Crystal  Theory  Remark  Bond dissociation energy at 0 K [eV]
gas-phase dissociation Mo(PMe3) → Mo + PMe3  B2GP-PLYP-D3(BJ)//ωB97X-D3(BJ)  not checked against measurements; a ground state's spin is unsure  0.54
unimolecular decomposition of HfHF3(g) to HfF3(g) and H(g)  PBE0-D3(BJ)//ωB97X-D3(BJ)  not checked against measurements  3.26
unimolecular decomposition of PtCl2(CO)(g) to PtCl(CO)(g) and Cl(g)  PBE0-D3(BJ)//ωB97X-D3(BJ)  not checked against measurements  2.55
unimolecular decomposition of TaOCl3(g) to TaOCl2(g) and Cl(g)  PBE0-D3(BJ)//ωB97X-D3(BJ)  not checked against measurements  4.85